Computed values

intermediate in the aqueous cleavage of the Si-C bond of Si(OH)-CH2 at a corner of the cage Si4(CH2)6, whose other corners bear H (a cluster model of SiC) by OH⁻, 3 further explicit waters, etchant at 1 mol/L, associative path; at this point: adduct by B3LYP-D4/C-PCM -> d(Si–C) for the bond to the leaving group 1.908 Å
zinc-blende ZnS (F-43m), As migration by the interstitial mechanism, path: the lowest for long-range travel, charge -1 by PBEsol (remark: a rival form or path lies close; not checked against measurements) -> minimum eigenvalue of ΔPij = Pij(saddle) − ⟨Pij(ground state)⟩, averaged over orientations, P being the elastic dipole tensor (positive for expansion) -6.4 eV, second-largest eigenvalue of the migration dipole tensor P_sad − ⟨Pgs⟩, ground state averaged over its orientations, positive sign for dilation -1.6 eV, largest eigenvalue of ΔPij = Pij(saddle) − ⟨Pij(ground state)⟩ averaged over orientations (positive for lattice expansion) 3.2 eV
monoclinic gallia, oxygen self-interstitial (O_i), net spin 0 μB at charge 0 and 1 μB at charge -1, in a metastable form at charge 0 by r2SCAN (remark: one charge is never the lowest (negative U); such energies were too low in their lab check) -> optical ionization energy (vertical) for electron detrapping from charge -1 2.78 eV
wurtzite-structure GaN containing 25 at.% zinc and 8.33 at.% tungsten relative to total cations, stress-free, one quasi-random Ga32Zn12W4N48 cell, lowest unconstrained path found for polarization reversal in 48 formula units by r²SCAN+rVV10 (remark: not checked against measurements) -> activation barrier for ferroelectric switching 105.8 meV per formula unit
carbon-doped InAlP2 (P-4m2) with [C_In] = 1.4×10²¹ cm⁻³ (12.5% of that sublattice), ordered alloy, periodic array of neutral dopants, at the undoped r2SCAN lattice, site symmetry m, no spin-orbit coupling by LAK on r²SCAN geometries (remark: not checked against measurements; another form is close in energy, and other methods may prefer it) -> minority-spin energy shift of the lowest split CBM component (doped minus undoped) -0.875 eV, spectral weight w of the lowest-lying sublevel of the minority-spin conduction-band edge 13 %, doping-induced shift of the second-lowest level of the split conduction band edge (minority spin) 0.029 eV, spectral weight of the second-lowest CBM-derived level (minority spin) 43 %, shift on doping of the third-lowest level of the split conduction band edge (minority spin) 0.273 eV, spectral weight of level 3 (third-lowest in energy) of the split conduction band edge, minority spin 7 %
AlN(0001) under H coverage, reaction N2H4(g) + H* → N2H3* + H2(g) (exchange with a surface group; the molecule's H atom bonds to the surface group's H atom, and the rest of the molecule stays on the surface) at a surface Al atom, H on three top atoms in four, 1.00 nm² cell by RPBE//r²SCAN+rVV10 (remark: not checked against measurements; other bonds change too) -> reverse barrier from the adsorbed products 0.61 eV
ordered Hf0.5Zr0.5O2 (Pc, monoclinic), substitutional titanium on the hafnium site complexed with substitutional aluminum on the hafnium site (Ti_Hf–Al_Hf), polar orthorhombic phase, Hf and Zr in alternate (001) planes, charge -2, spin 1/2, about C1 symmetry, nucleus: Ti with 6 O at 1.98 to 2.19 Å, part of the defect and with the most spin by HSE06 (remark: transition-metal guests' couplings missed their lab check; much of the isotropic part may be the PAW potential's error; the orbital term is left out, and may be large) -> ⁴⁷Ti isotropic hyperfine coupling constant 42.3 MHz
reaction Ni(dmap)2(g) → Ni(s) + Hdmap(g) + CH3N(CH3)CH2C(CH3)O(g), Hdmap: 1-dimethylamino-2-propanol, dmap: 1-dimethylamino-2-propoxide by rev-vdW-DF2 (remark: this method missed its lab check, putting depositions too far uphill) -> reaction energy without zero-point or thermal corrections 0.12 eV, thermodynamic driving force as ΔG of reaction at 200 °C, each gas at 1 bar -1.15 eV, thermodynamic driving force as ΔG of reaction at 300 °C, each gas at 1 bar -1.39 eV, thermodynamic driving force as ΔG of reaction at 400 °C, each gas at 1 bar -1.63 eV
bare Ag(111) substrate, ordered monolayer of the carboxylic acid C12H25NO2 (R-COOH → RCOO* + ½ H2, R = 11-aminoundecyl), 5.56 molecules per nm², 2 per cell by r²SCAN+rVV10 on rev-vdW-DF2 geometries (remark: this kind of calculation missed its lab check; such changes were mostly too negative) -> work function change upon coating -0.63 eV
amorphous Ga-Zn oxide (Ga:Zn = 5:1), O atom (bonded to 3 Ga; 3.26 Å from the defect) at interstitial H (charge +1; as a hydroxyl; nearest metals Ga at 2.4 Å, Zn at 2.5 Å, Ga at 3.0 Å, Ga at 3.1 Å and Ga at 3.2 Å) by HSE06 on r²SCAN geometries (remark: such values missed their lab check; a learned potential made the glass) -> ¹⁷O quadrupolar coupling constant C_Q 5.42 MHz
Si3N4 on the polar faces of Al0.25Ga0.75N, N atom (bonded to 2 Si at 1.74 to 1.75 Å with an angle of 145°; 0.0 Å from the defect's centre; 3.4 Å into the amorphous Si3N4 from the interface at the N face (000-1) of Al0.25Ga0.75N) at an N dangling bond (backed by two Si) (charge 0; spin moment 1 μB; 3.4 Å into the amorphous Si3N4 from the interface at the N face (000-1) of Al0.25Ga0.75N) in a stack by HSE06 (remark: one small model of the interface) -> ground-state N partial charge from intrinsic atomic orbitals -0.82 e
Q³ α-cristobalite SiO2(101) surface (4.9 SiOH nm⁻²), band of the bend of CH bonded to two C and Ru (mixed with the C-C stretch of CH bonded to two C and Ru; the 4th highest in wavenumber of 6 such; 2 modes per cell) at the reacting site before the step O-Ru(C5H5)(CO)2* + H2O → O-Ru(OH)(CO)2* + CpH (earlier: RuCpEt(CO)2 binds at O-H and loses Et as C2H6), 1.6 nm² cell by PBEsol (remark: not checked against measurements) -> IR band intensity per simulation cell (electric field along the surface normal) 10 km/mol
the reaction TaCl5* → TaCl4* + Cl* on Si-terminated TaSi2(10-12) precovered with 11.8 Si per nm², 1.53 nm² cell by harmonic transition-state theory on rev-vdW-DF2 (remark: this method missed its lab check on clean surfaces' barriers; a ligand has nearly left the adsorbed molecule; may be too fast, as any rise to the separated fragments isn't counted) -> log10 of the forward rate constant in s⁻¹ at 200 °C 12.0, log10 of the forward rate constant in s⁻¹ at 300 °C 12.1, log10 of the forward rate constant in s⁻¹ at 400 °C 12.2
MgO (Fm-3m), Re on Mg's site, charge -1, atom: Mg with 6 O at 1.98 to 2.11 Å, 4.2 Å from the defect by r2SCAN -> ground-state q_Bader(Mg) 1.66 e, Mg Bader charge variation ΔQ with respect to the perfect lattice -0.01 e
β-Si3N4(0001) with 6.0 NH2 and 6.0 NH per nm², reaction N-H* + Co(iPr-amd)2 → N-Co(iPr-amd)* + HiPr-amd (first ligand exchange; iPr-amd = N,N'-diisopropylacetamidinato), 1.50 nm² cell by HSE06-D3(BJ)//r²SCAN+rVV10 (remark: not checked against measurements; a structure isn't fully relaxed) -> E_ads of the unreacted molecule (negative = bound) -1.02 eV, energy of reaction between isolated reactants and isolated products 0.37 eV, reaction energy from separated reactants to separated products, best site found -0.06 eV, energy change from separated reactants to products still adsorbed on the surface -0.61 eV
NiAl (Pm-3m), Bi migration by the vacancy mechanism, on Al's site, paired with a vacancy of Al by PBEsol on r²SCAN geometries (remark: the same calculation in r2SCAN missed its lab check; an upper bound) -> Q at fixed vacancy concentration 1.52 eV